Calculated properties

K6AsI3 in R3, rhombohedral by DFT (PBE) → volume 53.0 Å3/atom
TlNO2 in Amm2, orthorhombic by r2SCAN+rVV10 → ΔHf -0.46 eV atom⁻¹; vs measured: TlNO2 (cubic, Pm-3m): formation enthalpy = -142 kJ/mol, or -0.368 eV/atom (298 K)
antifluorite Li2Te in Fm-3m by PBEsol's bands and phonons, by Fröhlich's formula → Fröhlich polaron coupling constant (electron or hole, whichever is larger) 1.3
CsFe2P2O8 in Pmc21, orthorhombic by DFT (r2SCAN) → calculated density 2.96 g/cc, energy relative to competing phases 31 meV/atom, cohesive energy of the solid 5.19 eV atom⁻¹, density of states at the Fermi energy 0.67 per eV per atom
LiMnF4 in P1 by r2SCAN+U → calculated density 2.01 g/cc, energy relative to competing phases 108 meV/atom
TaSiICl7 in Pm, monoclinic by hybrid DFT (HSE06) → calculated band gap 2.28 eV
ordered K0.5Na0.5AuSe in P21/m, monoclinic by r2SCAN+rVV10 → total magnetic moment per atom 0.00 μB/atom
RhAu3Cl6 in C2/m, monoclinic by r2SCAN+rVV10 → calculated density 6.88 g/cc, energy relative to competing phases 11 meV/atom, cohesive energy of the solid 3.07 eV atom⁻¹